First-principles data

Crystal  Functional  Br-H bond length within the adsorbate [Å]
HBr/Al3Ta(110) (Al-terminated)  rev-vdW-DF2  1.48